First-principles data

According to r2SCAN meta-GGA, bulk AlP (F-43m) in which 3.12% of the aluminum sites are occupied by cadmium (impurity density 7.6×10²⁰ cm⁻³) (periodic array of neutral dopants, at the undoped r2SCAN lattice, no spin-orbit coupling) (remark: not checked against measurements; one dopant per cell can't show mixed charge states) has a number of free holes contributed by each dopant atom of 1.